Simulation summary

1. GaAlP2 (Cm), -2.25% uniaxial strain along [010]: DFT (PBE) volume per atom 21 Å³ per atom